TaVO4 (Cmmm, No. 65) (pressurized to 5 GPa) was studied in r2SCAN (remark: doubtful), where its average DOS within approximately ±0.2 eV of the Fermi level equals 0.362 states/eV per atom.

CoAuAl3 (P3m1, No. 156) was studied in PBE, where its average DOS within approximately ±0.2 eV of the Fermi level equals 0.230 states/eV per atom.

Within PBE+D3(BJ), GaSb3Se3Te3 (Cm, No. 8) (remark: doubtful) is found to have an average DOS within approximately ±0.2 eV of the Fermi level of 0.108 states/eV per atom.

Pb2HgH6 (I4/mmm, No. 139) was studied in LDA, where its average DOS within approximately ±0.2 eV of the Fermi level equals 0.206 states/eV per atom.

MoHfP2 (P-3m1, No. 164) was studied in LDA, where its average DOS within approximately ±0.2 eV of the Fermi level equals 0.386 states/eV per atom.

TiNbO4 (I-4m2, No. 119) (+3.6% biaxial strain in (001), no Poisson relaxation) was studied in RPBE, where its average DOS within approximately ±0.2 eV of the Fermi level equals 0.563 states/eV per atom, its electron spin polarization in an energy window around EF equals 79.18 % and its highest spin moment of any atom equals 0.523 Bohr magnetons.

Within SCAN, alpha-thallium metal is found to have an average DOS within approximately ±0.2 eV of the Fermi level of 0.404 states/eV per atom.

Within PBEsol, a sheet of NiSb2Te4 (+3% biaxial strain in its plane) is found to have an average DOS within approximately ±0.2 eV of the Fermi level of 0.985 states/eV per atom.

LiOsO3 (R-3c) (+3% biaxial strain in the (0001) plane) was studied in RPBE, where its average DOS within approximately ±0.2 eV of the Fermi level equals 0.520 states/eV per atom.

InBSb2 (P3m1, No. 156) was studied in LDA, where its average DOS within approximately ±0.2 eV of the Fermi level equals 0.228 states/eV per atom and its average vF equals 5.051 10⁵ m/s.

ZrTi3NbN5 (I4mm, No. 107) ((001) biaxial strain, ε = +1.5%) was studied in PBE, where its average DOS within approximately ±0.2 eV of the Fermi level equals 0.450 states/eV per atom, its energy difference ΔE with respect to the unstrained lattice equals 8.682 meV atom⁻¹ and its mean in-plane stress σ∥ (positive = tensile) equals 8.710 GPa.

body-centered cubic zirconium was studied in SCAN, where its average DOS within approximately ±0.2 eV of the Fermi level equals 1.778 states/eV per atom and its average vF equals 4.107 10⁵ m/s.

Within LDA, 1T-niobium diselenide is found to have an average DOS within approximately ±0.2 eV of the Fermi level of 0.523 states/eV per atom and an average vF of 5.342 10⁵ m/s.

InBP2 (P3m1, No. 156) (lattice fixed to that of GaBP2) was studied in WC, where its average DOS within approximately ±0.2 eV of the Fermi level equals 0.184 states/eV per atom and its average vF equals 3.649 10⁵ m/s.

Hf2CN (R-3m, No. 166) ((11-20) biaxial strain, ε = +3%) was studied in r2SCAN, where its average DOS within approximately ±0.2 eV of the Fermi level equals 0.227 states/eV per atom, its average vF equals 8.994 10⁵ m/s and its mean in-plane stress σ∥ (positive = tensile) equals 16.09 GPa.

ThRh2 (P6_3/mmc, No. 194) (pressurized to 1.5 GPa) was studied in PBEsol, where its average DOS within approximately ±0.2 eV of the Fermi level equals 0.259 states/eV per atom.

Hf2VCN2 (Immm) (-2.4% biaxial strain in the (001) plane) was studied in PBE (remark: doubtful), where its average DOS within approximately ±0.2 eV of the Fermi level equals 0.430 states/eV per atom, its energy difference ΔE with respect to the unstrained lattice equals 23.67 meV atom⁻¹ and its mean in-plane stress σ∥ (positive = tensile) equals -14.47 GPa.

Within PBE, γ-molybdenum monocarbide (P-6m2, No. 187) is found to have an average DOS within approximately ±0.2 eV of the Fermi level of 0.215 states/eV per atom and an average vF of 5.524 10⁵ m/s.

LaCeH6 (R-3m, No. 166) (-3.6% biaxial strain in (11-20), no Poisson relaxation) was studied in PBEsol (remark: doubtful), where its average DOS within approximately ±0.2 eV of the Fermi level equals 0.882 states/eV per atom.

Within PBEsol, Zr4IrCu3 (P4/mmm, No. 123) is found to have an average DOS within approximately ±0.2 eV of the Fermi level of 0.973 states/eV per atom.

CuAl4 (Ccce) was studied in PBE, where its average DOS within approximately ±0.2 eV of the Fermi level equals 0.332 states/eV per atom.

Within AM05, RuNi2Si6 (P-3m1, No. 164) (under +3% shear between [11-20] and [1-100]) is found to have an average DOS within approximately ±0.2 eV of the Fermi level of 0.261 states/eV per atom.

Ti4CN3 (Pmmm, No. 47) was studied in LDA, where its average DOS within approximately ±0.2 eV of the Fermi level equals 0.379 states/eV per atom.

Within vdW-DF-cx, FeZnO2 (P-6m2, No. 187) (remark: not the ground state) is found to have an average DOS within approximately ±0.2 eV of the Fermi level of 0.751 states/eV per atom, an average vF of 1.682 10⁵ m/s, an electron spin polarization in an energy window around EF of -96.38 % and a highest spin moment of any atom of 3.632 Bohr magnetons.

TaCu (C2/m, No. 12) (under uniaxial strain of -1% in the [100] direction) was studied in PBEsol, where its average DOS within approximately ±0.2 eV of the Fermi level equals 0.752 states/eV per atom, its energy difference ΔE with respect to the unstrained lattice equals 0.315 meV atom⁻¹ and its uniaxial tensile stress (negative in compression) equals -0.812 GPa.

Within PBE+D3(BJ), AgSnF6 (P-1, No. 2) is found to have an average DOS within approximately ±0.2 eV of the Fermi level of 0.602 states/eV per atom.

palladium monosilicide (F-43m, No. 216) was studied in r2SCAN, where its average DOS within approximately ±0.2 eV of the Fermi level equals 0.420 states/eV per atom, its average vF equals 10.17 10⁵ m/s and its energy per atom referenced to the P213 structure equals 303.8 meV atom⁻¹.

Within WC, B2 TiPt (Pm-3m) is found to have an average DOS within approximately ±0.2 eV of the Fermi level of 1.409 states/eV per atom and an average vF of 3.938 10⁵ m/s.

Within PBEsol, TaNb2C3 (P-6m2) (on the lattice of TaNb2N3) is found to have an average DOS within approximately ±0.2 eV of the Fermi level of 0.741 states/eV per atom.

BaTi2HfO6 (P4/mmm, No. 123) was studied in PBEsol, where its average DOS within approximately ±0.2 eV of the Fermi level equals 0.454 states/eV per atom.

Within LAK, Zr2NO (R-3m, No. 166) (pressurized to 7.5 GPa) is found to have an average DOS within approximately ±0.2 eV of the Fermi level of 0.362 states/eV per atom and an average vF of 7.706 10⁵ m/s.

Within PBEsol, AuCuAl2 (P-3m1, No. 164) is found to have an average DOS within approximately ±0.2 eV of the Fermi level of 0.385 states/eV per atom and an average vF of 9.695 10⁵ m/s.